DFT results

r²SCAN+U gives CuCrF6 (R-3) a maximum local magnetic moment of 2.18 Bohr magnetons, a magnetisation μ0M of 0.13 T and an energetic preference for ferromagnetism over the lowest-lying alternative ordering of -181 meV per magnetic atom.
Boltzmann equation in r²SCAN+rVV10 predicts that K2Ni3Se4 (Fddd) has a fraction of the phonon thermal conductivity carried by interband tunneling at 300 K (r2SCAN BTE) of 7.68 %, a κph anisotropy ratio (max/min, 300 K, r2SCAN-BTE) of 3.89, a worst-direction phonon thermal conductivity kph at 300 K (Boltzmann transport, r2SCAN) of 0.56 W/mK, an average phonon linewidth-to-frequency ratio at 300 K from the Boltzmann transport equation with r2SCAN of 1.70 % and an average κL at 300 K (BTE, r2SCAN) of 1.63 W/mK.
r2SCAN predicts that In4SbTe3 (I4/mmm) has a formation enthalpy of -0.34 eV atom⁻¹.
r2SCAN gives AlLa2Pd2 (C2/c) a formation enthalpy of -0.82 eV atom⁻¹.
r2SCAN predicts that a (10-10) slab of AlN2Zr3 (P6_3/mmc) has a work function φ of 3.34 eV.
HSEsol predicts that Cu2TiSe3 (C2/m) has a formation enthalpy of -0.81 eV atom⁻¹.
r²SCAN+U gives Mo2O6Sc (P2_1) a D_calc of 5.28 g/cm3 and a decomposition energy ΔEd (compound minus competing phases) of 33 meV atom⁻¹.
Boltzmann equation in r²SCAN, with Al's mass set to 114.8 gives AlLa3O6 (Cmc2_1) (temperature: 300, mass of: Al, mass: 114.8) a κl,avg (300 K, BTE, r2SCAN, mass of one element modified) of 2.79 W/mK, a largest principal value of the r2SCAN BTE lattice thermal conductivity tensor at 300 K with the mass of one element artificially altered of 3.45 W/mK, a smallest principal component of the lattice thermal conductivity tensor at 300 K from the Boltzmann transport equation with r²SCAN and a modified mass for one element of 2.18 W/mK, a lattice thermal conductivity anisotropy κ_max/κ_min at 300 K with one element's mass changed (BTE, r2SCAN) of 1.58, a r2SCAN BTE isotope-pure κph at T = 300 K, averaged over directions, with one element assigned a different mass of 2.79 W/mK and a mean relative phonon linewidth at 300 K (BTE, r2SCAN, one element's mass changed) of 2.60 %.
r²SCAN+rVV10 gives Si4Y3 (Cmcm) a formation enthalpy of -0.78 eV atom⁻¹.
HSE06, on the structure from r²SCAN+rVV10 gives Cl3CsZn (C2/m) a HSE06 electronic dielectric constant of 2.63.
r2SCAN gives Bi2MnNiO6 (P2_1/c) a D_calc of 9.06 g/cm3, a decomposition energy ΔEd (compound minus competing phases) of 27 meV atom⁻¹ and a cohesive energy per atom of 4.44 eV atom⁻¹.
r²SCAN+D4 gives F3NbO (P2_12_12_1) a D_calc of 4.21 g/cm3 and a decomposition energy ΔEd (compound minus competing phases) of -20 meV atom⁻¹.